## ScInSi2O7 in C2
PBEsol results
reciprocal of the direction-averaged inverse hole effective mass: 2.244 m0
arithmetic mean of the Voigt and Reuss shear moduli: 66.96 GPa
polycrystalline Young's modulus (Hill): 176.8 GPa